an isolated pair of neutral Cr and Ir atoms, lowest electronic state found, the interaction energy over the bare nuclei's repulsion | scalar-relativistic r2SCAN (remark: not checked against measurements; lacks spin-orbit coupling, which matters here) | V(r)/[Z₁Z₂e²/(4πε₀r)] at a separation of 1 Å 0.00509 | V(r)/[Z₁Z₂e²/(4πε₀r)] at a separation of 1.1 Å 0.00331 | V(r)/[Z₁Z₂e²/(4πε₀r)] at a separation of 1.2 Å 0.00209 | V(r)/[Z₁Z₂e²/(4πε₀r)] at a separation of 1.3 Å 0.00126 | V(r)/[Z₁Z₂e²/(4πε₀r)] at a separation of 1.4 Å 0.000710 | V(r)/[Z₁Z₂e²/(4πε₀r)] at a separation of 1.5 Å 0.000351
two-atom system of uncharged F and Ge in free space, lowest state found, φ defined by V(r) = (Z_1Z_2e²/4πε_0r)φ(r) | scalar-relativistic r2SCAN (remark: not checked against measurements) | V(r)/[Z₁Z₂e²/(4πε₀r)] at a separation of 0.45 Å 0.0850 | V(r)/[Z₁Z₂e²/(4πε₀r)] at a separation of 0.5 Å 0.0690 | V(r)/[Z₁Z₂e²/(4πε₀r)] at a separation of 0.6 Å 0.0470 | V(r)/[Z₁Z₂e²/(4πε₀r)] at a separation of 0.7 Å 0.0329 | V(r)/[Z₁Z₂e²/(4πε₀r)] at a separation of 0.8 Å 0.0226 | V(r)/[Z₁Z₂e²/(4πε₀r)] at a separation of 0.9 Å 0.0145
two-atom system of uncharged Tc and Ta in free space, lowest state found, φ defined by V(r) = (Z_1Z_2e²/4πε_0r)φ(r) | scalar-relativistic r2SCAN (remark: not checked against measurements; r2SCAN's free Tc atom has a configuration that isn't the lowest in CCSD(T); lacks spin-orbit coupling, which matters here) | V(r)/[Z₁Z₂e²/(4πε₀r)] at a separation of 1.1 Å 0.00300 | V(r)/[Z₁Z₂e²/(4πε₀r)] at a separation of 1.2 Å 0.00189 | V(r)/[Z₁Z₂e²/(4πε₀r)] at a separation of 1.3 Å 0.00114 | V(r)/[Z₁Z₂e²/(4πε₀r)] at a separation of 1.4 Å 0.000628 | V(r)/[Z₁Z₂e²/(4πε₀r)] at a separation of 1.5 Å 0.000284 | V(r)/[Z₁Z₂e²/(4πε₀r)] at a separation of 1.6 Å 5.86e-05
two-atom system of uncharged Li and Ar in free space, lowest state found, φ defined by V(r) = (Z_1Z_2e²/4πε_0r)φ(r) | scalar-relativistic r2SCAN (remark: not checked against measurements) | V(r)/[Z₁Z₂e²/(4πε₀r)] at a separation of 0.05 Å 0.710 | V(r)/[Z₁Z₂e²/(4πε₀r)] at a separation of 0.07 Å 0.635 | V(r)/[Z₁Z₂e²/(4πε₀r)] at a separation of 0.1 Å 0.541 | V(r)/[Z₁Z₂e²/(4πε₀r)] at a separation of 0.125 Å 0.478 | V(r)/[Z₁Z₂e²/(4πε₀r)] at a separation of 0.15 Å 0.427 | V(r)/[Z₁Z₂e²/(4πε₀r)] at a separation of 0.2 Å 0.350
two-atom system of uncharged Rh and Hg in free space, lowest state found, φ defined by V(r) = (Z_1Z_2e²/4πε_0r)φ(r) | scalar-relativistic r2SCAN (remark: not checked against measurements) | V(r)/[Z₁Z₂e²/(4πε₀r)] at a separation of 0.4 Å 0.0623 | V(r)/[Z₁Z₂e²/(4πε₀r)] at a separation of 0.45 Å 0.0488 | V(r)/[Z₁Z₂e²/(4πε₀r)] at a separation of 0.5 Å 0.0388 | V(r)/[Z₁Z₂e²/(4πε₀r)] at a separation of 0.6 Å 0.0257 | V(r)/[Z₁Z₂e²/(4πε₀r)] at a separation of 0.7 Å 0.0173 | V(r)/[Z₁Z₂e²/(4πε₀r)] at a separation of 0.8 Å 0.0116
two-atom system of uncharged K and In in free space, lowest state found, φ defined by V(r) = (Z_1Z_2e²/4πε_0r)φ(r) | scalar-relativistic r2SCAN (remark: not checked against measurements) | V(r)/[Z₁Z₂e²/(4πε₀r)] at a separation of 0.6 Å 0.0436 | V(r)/[Z₁Z₂e²/(4πε₀r)] at a separation of 0.7 Å 0.0298 | V(r)/[Z₁Z₂e²/(4πε₀r)] at a separation of 0.8 Å 0.0207 | V(r)/[Z₁Z₂e²/(4πε₀r)] at a separation of 0.9 Å 0.0148 | V(r)/[Z₁Z₂e²/(4πε₀r)] at a separation of 1 Å 0.0110 | V(r)/[Z₁Z₂e²/(4πε₀r)] at a separation of 1.1 Å 0.00822
an isolated pair of neutral Be and Pt atoms, lowest electronic state found, the interaction energy over the bare nuclei's repulsion | scalar-relativistic r2SCAN (remark: not checked against measurements) | V(r)/[Z₁Z₂e²/(4πε₀r)] at a separation of 0.45 Å 0.0684 | V(r)/[Z₁Z₂e²/(4πε₀r)] at a separation of 0.5 Å 0.0555 | V(r)/[Z₁Z₂e²/(4πε₀r)] at a separation of 0.6 Å 0.0375
an isolated pair of neutral Li and Cl atoms, lowest electronic state found, the interaction energy over the bare nuclei's repulsion | scalar-relativistic r2SCAN (remark: not checked against measurements) | V(r)/[Z₁Z₂e²/(4πε₀r)] at a separation of 1.2 Å 0.0106 | V(r)/[Z₁Z₂e²/(4πε₀r)] at a separation of 1.3 Å 0.00440 | V(r)/[Z₁Z₂e²/(4πε₀r)] at a separation of 1.4 Å -0.000515 | V(r)/[Z₁Z₂e²/(4πε₀r)] at a separation of 1.5 Å -0.00433